formula  space group  theory  remark  surface energy [J/m2]
Al2 Be1 P4 Si1(110)  I-4  r2SCAN meta-GGA  may be polar  1.17
ullmannite-type IrSbSe(110)  P2_13  r2SCAN meta-GGA  -  1.53
Ga4 N4 O1 Zn1(100)  Imm2  r2SCAN meta-GGA  -  1.70
Br4 Cl2 Lu1 Sc1(100)  C2/m  r2SCAN+rVV10  -  0.09